Calculated properties

formula & case & theory & remark & shortest C(adsorbate)-Hf(surface) bond length [Å] & shortest Mg(adsorbate)-F(surface) bond length [Å] & largest change in Mg–C bond distance upon adsorption [Å] & largest Δr(C–C) upon adsorption [Å] & largest change in C–H bond distance upon adsorption [Å] \\
\hline
MgCp2 adsorbed on fluorinated monoclinic HfO2(-111), with 18.3 F per nm² & coverage 0.76 per nm², intact & r2SCAN+rVV10 & partly dissociated, with a bond stretched by over 18%; the surface is metastable, as it has a lower form; a bond of the surface opens & 2.30 & 1.92 & 1.722 & 0.070 & 0.015 \\